formula; symmetry; system; theory; remark; result
cesium potassium thallium fluoride Cs2KTlF4; Cm; -; LDA; -; average volume per atom 22.5 Å^3/atom
ordered SrBr0.25Cl1.75; Pm; -; PET-OMAD-S+D3(BJ) (machine-learned potential); -; E_form -2.63 eV per atom
Ag8SF6; R-3; +1.5% biaxial strain in the (10-10) plane; SG4; doubtful: the gap is so narrow that the bands may be crossed or inverted; calculated minimum direct band gap 0.276 eV
calcium magnesium oxide Ca2MgO3; P-3m1; -; SG4; -; static dielectric constant κ 14.6
ordered LiIn0.5Al0.5Te2; I-4; -; HSE12; -; effective mass of electrons 0.50 m0
Rb4Pd2As3P; Pm; -; GGA-PBEsol; -; E_form -0.49 eV per atom
iron nickel telluride FeNi2Te4; C2/m; +3% (001) biaxial strain; CHGNet 0.3.0 (machine-learned potential); without LO-TO splitting; highest-frequency Γ mode without LO–TO splitting 190 cm^-1
SnGe3; R-3m; +3% uniaxial strain along [11-20], other dimensions held; SevenNet-l3i5 (machine-learned potential); without LO-TO splitting; highest-frequency Γ mode without LO–TO splitting 220 cm^-1
AlIn3Si2S2; C2; -; LDA; -; effective mass of electrons 0.08 m0
Hg5CdS4Te2; P3m1; -; SCAN; doubtful: it includes the strain energy of another functional's geometry; E_form -0.23 eV per atom
Cu4Hg2SiGeS8; Pm; -; GGA-PBEsol; -; "aggregate shear-wave velocity V_S 2.330 km s⁻¹; Debye temperature Θ_D from the average sound velocity 291.2 K"
AlYGaSn; Pmmm; -; LDA; doubtful; DOS within ~0.2 eV of E_F 0.324 states/eV per atom